Calculated properties

Q: What does r2SCAN+rVV10 give for the band of the torsion of OH bonded to Zr (one mode per cell) at the reacting site before the step Zr-O-H* + HfCl4 → Zr-O-HfCl3* + HCl (earlier: ZrCl4 binds at O-H and loses Cl as HCl, then H2O replaces the grafted group's Cl with OH, releasing HCl (three times)) on hydroxylated α-cristobalite SiO2(101) (single silanols, 4.9 OH/nm²) (1.6 nm² cell) (remark: such values missed their lab check in r2SCAN+rVV10; less sure, as it couples to atoms that were held)?
A: The harmonic wavenumber is 440 cm-1 and the harmonic wavenumber with D in place of H is 330 cm-1.

Q: What does LDA on r2SCAN+rVV10 geometries give for (111)-oriented polar orthorhombic HfO2 (space group Pca2_1) between short-circuited (0001)-oriented ruthenium electrodes (6 cation planes thick, hcp Ru strained to fit the film, abrupt single-domain model, polarization counted from cubic fluorite, with 1 O removed for each outermost cation at its top interface, at the top electrode) (remark: the same calculation in r2SCAN+rVV10 missed its lab check; includes any change in the interface's bonding)?
A: The change in the electron barrier on polarization switching (pointing away from the electrode minus toward it) is 0.23 eV.

Q: What does binary-encounter-Bethe (BEB) theory on G0W0 levels//ωB97X-D3(BJ) give for gaseous c-C4H3F5 (name: 1,1,2,2,3-pentafluorocyclobutane) (remark: not checked against measurements)?
A: The electron energy at the peak of the ionization cross section is 107 eV.

Q: What does r2SCAN+rVV10 give for one Sc atom on a substrate-free 1H-MoTe2 single layer with an isolated Te vacancy in the upper atomic plane of Te (where it lands from above, in a periodic sheet of 62 atoms)?
A: The highest filled level relative to the vacuum (on the atom's side) is -4.58 eV and the lowest empty level relative to the vacuum (on the atom's side) is -4.07 eV.

Task: estimate the r2SCAN+rVV10 result for the band of the C-H stretch of CH bonded to two C (one mode per cell) at the reacting site after the step RuCp2 → Ru(C5H5)* + C5H5* on bare Cu(111) (0.9 nm² cell) (remark: the product may have lower forms).
Answer: mean length of the stretching bonds 1.087 Å and Cartesian force constant between the bond's two atoms (along the bond) 32.0 eV/Å²

Q: What does r2SCAN+rVV10 give for a rearranged OH-bearing amorphous InGaZnO4 surface at an adsorbed HCl coverage of 5.2 nm⁻² (1.16 nm² cell) (remark: a rebuilt layer, which a real surface needn't reach; one patch of a glass that a learned potential made)?
A: The mean Bader charge before the modification (lifted surface Zn bonded to 1 Cl of the added atoms) is 1.34 e, the mean Bader charge after the modification (lifted surface Zn bonded to 1 Cl of the added atoms) is 1.32 e, the mean length of the intact back bonds to O before the modification (lifted surface Zn bonded to 1 Cl of the added atoms) is 1.937 Å and the mean length of the intact back bonds to O after the modification (lifted surface Zn bonded to 1 Cl of the added atoms) is 1.896 Å.

Q: What does HSE06 give for the In–Nb complex (In_Sn–Nb_Sn) in rutile SnO2 (charge +1, spin 1/2, about Cs symmetry, nucleus: Sn with 6 O at 2.05 to 2.11 Å, 4.9 Å from the atom with the most spin, mean of 2 alike) (remark: the isotropic part lacks core polarization)?
A: The principal ¹¹⁹Sn hyperfine value (smallest in size) is 11.6 MHz, the principal ¹¹⁹Sn hyperfine value (middle in size) is 13.5 MHz and the principal ¹¹⁹Sn hyperfine value (largest in size) is 13.5 MHz.

Q: What does r2SCAN on HSE06 geometries give for Ga on Al's site next to interstitial Cu in alpha-Al2O3 in R-3c (charge +2, spin 1/2, about C1 symmetry, nucleus: Cu with 6 O at 1.90 to 2.04 Å and 2 Al at 2.24 to 2.25 Å, part of the defect and with the most spin)?
A: The net spin on the atom (in its Voronoi cell) is 0.634 electrons.

Q: What does TASK give for interstitial H near the interface of Al2O3 on 4H-SiC(0001) (0.4 Å into the amorphous Al2O3 from interface 2, the C face, (000-1), of 4H-SiC against Al2O3, bonded to 1 C at charge +1, bonded to 1 C at charge -1) (remark: one site in one model; one charge is only metastable; includes a wider rearrangement of the stack; the H stays a proton, with its electrons on the stack's own atoms; the same calculation in HSE06 missed its lab check)?
A: The transition level above valence band of 4H-SiC (0/-1) is -2.15 eV.

Q: What does CCSD(T)//ωB97X-D3(BJ) give for PtHF5 + H2 → PtH2F4 + HF (gas-phase protonolysis) (remark: the same calculation in ωB97M-V missed its lab check on transition metals' reaction enthalpies; a large T1 diagnostic; a species has a lower, rearranged form; strong spin-orbit coupling is left out)?
A: The reaction enthalpy at 298 K is -521.8 kJ/mol.

Q: What does DD-PBE0 on HSE06 geometries give for the Ga–O complex (Ga_As–O_As) in zinc-blende GaAs (charge 0, spin 1/2, about C1 symmetry, nucleus: Ga with 1 Ga at 2.37 Å and 3 As at 2.46 to 2.48 Å, 2.37 Å from the atom with the most spin) (remark: rough, as it's sensitive to the k-mesh; the isotropic part lacks core polarization)?
A: The isotropic ⁶⁹Ga hyperfine coupling a is -51.8 MHz and the axial ⁶⁹Ga hyperfine coupling b (A∥ = a + 2b) is -0.75 MHz.

Task: estimate the r2SCAN result for diffusion of interstitial Mg in Ti3SiC2 in P63/mmc.
Answer: Bader charge of Mg (at the transition state) 1.46 e, magnetic moment of Mg (at the transition state) 0 μB, relaxation volume (at the transition state) 16.2 Å³, shortest Mg-Si distance (at the transition state) 2.47 Å, shortest Mg-Ti distance (at the transition state) 2.57 Å and shortest Mg-C distance (at the transition state) 3.19 Å